Simulation summary

delta-molybdenum mononitride in P6_3mc, #186, neutral molybdenum vacancy defect (Vac_{Mo}) (site 2 of 2), 32-atom host supercell, N-rich regime by PBEsol (remark: doubtful: it includes the strain energy of another functional's geometry) => formation energy 0.03 eV
Al3Ga4Sb7 in Cm, #8, neutral antimony vacancy defect (Vac_{Sb}) (site 2 of 7), 42-atom cell, chemical potentials of the pure elements by PW91 (remark: doubtful: it includes the strain energy of another functional's geometry) => formation energy 2.40 eV
InO4ScZn in R3m, #160, neutral oxygen vacancy defect (Vac_{O}) (next to 3 In and 1 Zn), 28-atom cell, chemical potentials of the pure elements by MACE-MPA-0 (machine-learned potential) => formation energy 4.42 eV
MoN2Ti in P3m1, #156, neutral molybdenum vacancy defect (Vac_{Mo}) (site 1 of 2), 32-atom cell, chemical potentials of the pure elements by r²SCAN (remark: doubtful: it includes the strain energy of another functional's geometry) => formation energy 2.00 eV
HgMg2O4Zn in P4/mmm, #123, neutral oxygen vacancy defect (Vac_{O}) (next to 2 Hg and 4 Mg), 32-atom cell, chemical potentials of the pure elements by PBEsol => formation energy 1.33 eV
BiILaNa in P4/mmm, #123, neutral iodine vacancy defect (Vac_{I}), 32-atom cell, chemical potentials of the pure elements by PBEsol+D3 (remark: doubtful: it includes the strain energy of another functional's geometry) => formation energy 4.06 eV
Al2CS in R3m, neutral Al vacancy (3-fold site), under -2% of biaxial strain in the (0001) plane (on the ordered crystal's own axes), 28-atom cell, from the pure elements by PBE => formation energy 5.86 eV
fluorite-type nickel disilicide, neutral antisite silicon on the nickel sublattice (Si_{Ni}), 24-atom host supercell, Ni-rich regime by MACE-MPA-0 (machine-learned potential) => formation energy 3.47 eV
MoSe4Ta in P-6m2, #187, neutral antisite selenium on the molybdenum sublattice (Se_{Mo}), 24-atom cell, chemical potentials of the pure elements by r²SCAN (remark: doubtful: it includes the strain energy of another functional's geometry) => formation energy 5.11 eV
fluorite-type Al2Cu, neutral aluminum vacancy defect (Vac_{Al}), 24-atom host supercell, Al-rich regime by PBEsol => formation energy 2.15 eV
Ba2CuHgO4 in P4/mmm, #123, neutral copper vacancy defect (Vac_{Cu}), 32-atom cell, chemical potentials of the pure elements by PBEsol => formation energy 1.41 eV
Cd2STe in P3m1, #156, neutral sulfur vacancy defect (Vac_{S}), biaxially strained by -0.75% in the (0001) plane (ordered-cell indices), supercell of 36 atoms, chemical potentials of the pure elements by PBEsol+D3(BJ) (remark: doubtful: it includes the strain energy of another functional's geometry) => formation energy 3.09 eV
CHfNTi in R3m, #160, neutral carbon vacancy defect (Vac_{C}), 28-atom cell, chemical potentials of the pure elements by rev-vdW-DF2 (remark: doubtful: it includes the strain energy of another functional's geometry) => formation energy 1.66 eV
HgSeTeZn in R3m, #160, neutral antisite tellurium on the selenium sublattice (Te_{Se}), 28-atom cell, chemical potentials of the pure elements by PET-OMAD-S+D3(BJ) (machine-learned potential) => formation energy 0.21 eV
AsPTe3, neutral P vacancy in a sheet, 30-atom cell, from the pure elements by revPBE+D3(BJ) (remark: doubtful: it includes the strain energy of another functional's geometry) => formation energy 1.63 eV
CrO5Pb2 in C2/m, #12, neutral lead self-interstitial (Pb_{i}), 32-atom cell, chemical potentials of the pure elements by r²SCAN => formation energy 2.21 eV
Hf2N6Nb3Ti in P3m1, #156, neutral nitrogen vacancy defect (Vac_{N}) (site 5 of 6), 48-atom cell, chemical potentials of the pure elements by r²SCAN (remark: doubtful) => formation energy 3.40 eV
silver hydride in P3m1, #156, neutral silver vacancy defect (Vac_{Ag}), 36-atom host supercell, H-rich regime by PW91 (remark: doubtful: it includes the strain energy of another functional's geometry) => formation energy 0.67 eV
GaAl4Sb5 in Cm, neutral Ga interstitial, 30-atom cell, from the pure elements by MACE-MPA-0 (machine-learned potential) => formation energy 1.18 eV
Ge7Si6Sn in R3, #146, neutral silicon vacancy defect (Vac_{Si}) (site 1 of 2), 28-atom cell, chemical potentials of the pure elements by LDA => formation energy 2.76 eV
tin monoxide, neutral oxygen vacancy defect (Vac_{O}) in a sheet, 36-atom host supercell, O-rich regime by r²SCAN (remark: doubtful: it includes the strain energy of another functional's geometry) => formation energy 4.58 eV
Li15Si4 in I-43d, neutral Si vacancy, 38-atom cell, Li-rich by PBEsol => formation energy -0.09 eV
SnGe2 in P3m1, neutral F interstitial, 24-atom cell, Ge-rich by optB86b-vdW (remark: doubtful: it includes the strain energy of another functional's geometry) => formation energy -2.38 eV
C2NbTa in R-3m, #166, neutral antisite tantalum on the niobium sublattice (Ta_{Nb}), 28-atom cell, chemical potentials of the pure elements by r2SCAN+SOC (remark: doubtful: it includes the strain energy of another functional's geometry) => formation energy -0.08 eV
Pb5S3Se2 in C2/m, #12, neutral lead vacancy defect (Vac_{Pb}) (site 3 of 3), 30-atom cell, chemical potentials of the pure elements by PBEsol => formation energy 2.22 eV
Si2TiW in Imm2, #44, neutral titanium vacancy defect (Vac_{Ti}), 32-atom cell, chemical potentials of the pure elements by PBE => formation energy 2.49 eV
Si4TaTi3 in Pmmm, #47, neutral antisite silicon on the titanium sublattice (Si_{Ti}) (site 2 of 3), 32-atom cell, chemical potentials of the pure elements by PBE => formation energy 1.36 eV
TiSi in Cmmm, neutral Si-on-Ti antisite, 32-atom cell, Ti-rich by PBE (remark: doubtful: it includes the strain energy of another functional's geometry) => formation energy 2.35 eV
beta-AuTi3, neutral hydrogen interstitial (H_{i}), 32-atom host supercell, Au-rich regime by r²SCAN => formation energy -0.68 eV
LAO in Cmcm, #63, neutral aluminum vacancy defect (Vac_{Al}) (site 2 of 2), 30-atom cell, chemical potentials of the pure elements by PET-OMat-S (machine-learned potential) => formation energy 11.69 eV
Ge15Sn in P3m1, #156, neutral germanium vacancy defect (Vac_{Ge}) (site 6 of 15), 48-atom host supercell, Sn-rich regime by LAK (remark: doubtful: it includes the strain energy of another functional's geometry) => formation energy 2.63 eV
SnGe3Si2N8 in Pm, neutral N vacancy (site 3 of 8), 42-atom cell, from the pure elements by r²SCAN => formation energy 4.63 eV